According to r²SCAN, Nb4B2SnS in P-6m2, #187 has a lattice constant a of 3.339 Å, a lattice constant c of 12.71 Å, a density of 7.363 g/cm³ and a mean distance to the nearest neighbour of 2.387 Å.
At the r²SCAN level, CsYSnCl6 in P312, #149 shows a lattice constant a of 7.240 Å, a lattice constant c of 7.518 Å, a density of 2.692 g/cm³, a mean distance to the nearest neighbour of 2.767 Å, a shortest distance from Cl to its first shell of neighbours of 2.650 Å and a longest distance from Cl to its first shell of neighbours of 2.843 Å.